Computed values

Q: What does DFT-PBEsol give for MgAs2O6 [C2/m]?
A: The avg. distance from As to its 5 NNs is 1.813 Å.